Computed values

| Formula | Space group | System | Functional | Result | experiment |
|---|---|---|---|---|---|
| KNa4CuO2Se | P4/mmm | ε = +3% along [001], all other strain components zero | DFT-PBEsol | calculated minimum direct band gap 1.457 eV | - |
| chalcopyrite CuInS2 | I-42d | at 1.5 GPa | PBEsol0 | calculated minimum direct band gap 1.829 eV | CuInS2 (chalcopyrite, I-42d) at ambient pressure: band gap 1.53 eV |
| As2ZrO5 | Cmc21 | - | DFT-HSE06 | calculated minimum direct band gap 3.871 eV | - |
| SnHgSe2 | R3m | - | DD-r2SCANH | calculated minimum direct band gap 0.770 eV | - |
| Mg3Te2Se | Immm | - | DFT-PBEsol | calculated minimum direct band gap 0.456 eV | - |
| NaLuO2 | P63/mmc | +2% uniaxial strain along [1-100], other dimensions held | HLE17 | calculated minimum direct band gap 5.394 eV | - |
| Au3VSe4 | P-43m | -0.75% isotropic strain within the (110) plane | DSH | calculated minimum direct band gap 1.856 eV | - |
| YSeO3F | P2_1/m | uniaxial strain ∥ [100]: -0.75% | evGW0@PBEsol | calculated minimum direct band gap 6.861 eV | - |
| Ga5AlP3N3 | P3m1 | - | HISS | calculated minimum direct band gap 0.152 eV | - |
| Zr2TaNbO8F2 | P2 | (001) in-plane biaxial strain of +2.25%, no out-of-plane cell relaxation | DFT-HSE06 | calculated minimum direct band gap 4.896 eV; energy difference ΔE with respect to the unstrained lattice 15.34 meV/atom; mean biaxial stress (tension positive) 7.748 GPa | - |
| InGa2Sb3 | P6_3mc | - | DFT-HSE06 | calculated minimum direct band gap 0.247 eV | - |
| trilithium niobate | I-42m | - | r2SCAN+D3(BJ) | calculated minimum direct band gap 5.835 eV | - |